First-principles data

dication [Ce(OH)(H2O)8]²⁺ in water, capped square antiprismatic, doublet / B3LYP-D4/C-PCM with 12 explicit outer waters / average Ce–O(hydroxide) bond length 2.443 Å / Ce–water bond distance (avg.) 2.665 Å / count of donated hydrogen bonds to outer-sphere water 15 / number of HOH···solute hydrogen bonds from the outer waters 7